DFT results

SevenNet-l3i5+D3(BJ) (machine-learned potential) predicts that FeBeSi in I4mm, no. 107 has a Hill shear modulus of 42.83 GPa, a Young's modulus (Voigt–Reuss–Hill average) of 118.9 GPa, an elastic stiffness constant C11 of 213.8 GPa, an elastic stiffness constant C12 of 205.6 GPa, an elastic stiffness constant C13 of 116.7 GPa and an elastic stiffness constant C33 of 294.8 GPa.